Simulation summary

r²SCAN gives MgGa35N36 [P3m1, trigonal] (spin-unpolarized) a mass density of 6.00 g/cc, an energy of cohesion of 4.43 eV per atom and a DOS at the Fermi level of 0.14 per eV per atom.
PBEsol predicts that LaNi5Ge3 [Cmcm, orthorhombic] has a mass density of 8.21 g/cc, an E_hull (compound itself excluded from the hull) of 2 meV per atom and a DOS at the Fermi level of 0.56 per eV per atom.
r²SCAN gives Y3C5 [P4/mmm, tetragonal] a mass density of 4.53 g/cc, an E_hull (compound itself excluded from the hull) of 93 meV per atom, an energy of cohesion of 6.67 eV per atom and a DOS at the Fermi level of 0.19 per eV per atom.
r2SCAN+rVV10 gives rock-salt LaAs [Fm-3m] a mass density of 6.03 g/cc, an E_hull (compound itself excluded from the hull) of -270 meV per atom, an energy of cohesion of 5.48 eV per atom and a DOS at the Fermi level of 0.02 per eV per atom. In experiments on it, the cohesive energy is 5.384 eV per atom (heats of formation).
r2SCAN+rVV10 gives Mg2HfIn3 [Cmmm] a mass density of 7.46 g/cc, an E_hull (compound itself excluded from the hull) of 7 meV per atom, an energy of cohesion of 3.24 eV per atom and a DOS at the Fermi level of 0.30 per eV per atom.
r²SCAN gives Hf2GaN [P63/mmc, hexagonal] a mass density of 11.90 g/cc, an E_hull (compound itself excluded from the hull) of 46 meV per atom, an energy of cohesion of 6.30 eV per atom and a DOS at the Fermi level of 0.29 per eV per atom.
r²SCAN gives double perovskite Ca2ScTaO6 a mass density of 5.48 g/cc, an E_hull (compound itself excluded from the hull) of -31 meV per atom and an energy of cohesion of 6.80 eV per atom.
r²SCAN predicts that Zr5CSb3 [P63/mcm, hexagonal] has a mass density of 7.70 g/cc, an E_hull (compound itself excluded from the hull) of -10 meV per atom, an energy of cohesion of 5.72 eV per atom and a DOS at the Fermi level of 0.69 per eV per atom.
r2SCAN+rVV10 gives BiInO4 [Cmmm, orthorhombic] a mass density of 8.11 g/cc, an E_hull (compound itself excluded from the hull) of 22 meV per atom and an energy of cohesion of 4.13 eV per atom.
r²SCAN predicts that low tridymite (SiO2) [Cc, monoclinic] has a mass density of 2.25 g/cc, an E_hull (compound itself excluded from the hull) of 7 meV per atom and an energy of cohesion of 6.46 eV per atom. Experimentally, SiO2 (amorphous, fused quartz) has a density of 2200 kg/m³ (298 K). Experimentally, SiO2 (phase not stated) has a cohesive energy of 1864.9 kJ/mol (standard enthalpy of atomization).
r²SCAN predicts that Fe3NiP2 [Pmc21, orthorhombic] has a mass density of 7.29 g/cc, an E_hull (compound itself excluded from the hull) of 57 meV per atom, an energy of cohesion of 4.56 eV per atom and a DOS at the Fermi level of 0.39 per eV per atom.
r²SCAN predicts that YbBr2 [Pbca, orthorhombic] has a mass density of 6.25 g/cc, an E_hull (compound itself excluded from the hull) of 29 meV per atom and an energy of cohesion of 3.73 eV per atom.
r²SCAN predicts that Ba3Al2Ge3 [Cmcm, orthorhombic] has a mass density of 4.89 g/cc, an E_hull (compound itself excluded from the hull) of 22 meV per atom, an energy of cohesion of 3.70 eV per atom and a DOS at the Fermi level of 0.18 per eV per atom.
r2SCAN+rVV10 predicts that Tb32CdPo31 [Pm-3m, cubic] has a mass density of 9.69 g/cc, an E_hull (compound itself excluded from the hull) of 56 meV per atom and a DOS at the Fermi level of 0.59 per eV per atom.
r2SCAN+rVV10 gives Ba4GeSiS8 [Pmc21, orthorhombic] a mass density of 4.08 g/cc, an E_hull (compound itself excluded from the hull) of 10 meV per atom and an energy of cohesion of 4.85 eV per atom.
optB86b-vdW gives Rb2Pt2Ge [I4/mmm] a mass density of 7.69 g/cc, an E_hull (compound itself excluded from the hull) of 146 meV per atom and a DOS at the Fermi level of 0.40 per eV per atom.
r²SCAN predicts that Na2ZnO2 [P21/c] has a mass density of 3.68 g/cc, an E_hull (compound itself excluded from the hull) of -4 meV per atom and an energy of cohesion of 3.40 eV per atom.
r2SCAN+rVV10 gives In2GaAs3 [I-4m2, tetragonal] a mass density of 5.54 g/cc, an E_hull (compound itself excluded from the hull) of 21 meV per atom and an energy of cohesion of 3.28 eV per atom.
r2SCAN+rVV10 gives Y5GeTe5 [C2/m, monoclinic] a mass density of 5.67 g/cc, an E_hull (compound itself excluded from the hull) of -4 meV per atom, an energy of cohesion of 5.07 eV per atom and a DOS at the Fermi level of 0.22 per eV per atom.
r2SCAN+rVV10 gives HfP2O6F2 [P-3m1, trigonal] a mass density of 4.26 g/cc, an E_hull (compound itself excluded from the hull) of -32 meV per atom and an energy of cohesion of 5.98 eV per atom.
r²SCAN gives Sm3Pd7Ga4 [Immm, orthorhombic] a mass density of 9.51 g/cc, an E_hull (compound itself excluded from the hull) of 28 meV per atom and a DOS at the Fermi level of 0.33 per eV per atom.
r²SCAN gives Zr22InSb [P-6m2, hexagonal] (spin-unpolarized) a mass density of 6.71 g/cc, an energy of cohesion of 5.52 eV per atom and a DOS at the Fermi level of 0.787 per eV per atom.
r²SCAN predicts that Ti4CN3 [R-3m, rhombohedral] has a mass density of 5.29 g/cc, an E_hull (compound itself excluded from the hull) of 11 meV per atom, an energy of cohesion of 6.81 eV per atom and a DOS at the Fermi level of 0.35 per eV per atom.
r²SCAN gives Al [P63/mmc, hexagonal] a mass density of 2.56 g/cc, an energy of cohesion of 3.39 eV per atom and a DOS at the Fermi level of 0.391 per eV per atom. In the lab, Al (Fm-3m) shows a density of 2.7 g/cm³ (cast). In the lab, Al (fcc, Fm-3m) shows a cohesive energy of 324 kJ/mol (0 K).